C9H10N6O9Zn (space group P-1); r2SCAN+rVV10; Zn 3d orbital occupancy per atom: 10; Zn 3d-band center vs. VBM (occupied states): -4.30 eV; C 2p orbital occupancy per atom: 2.7; C 2p-band center vs. VBM (occupied states): -5.17 eV; O 2p orbital occupancy per atom: 4.6; O 2p-band center vs. VBM (occupied states): -3.58 eV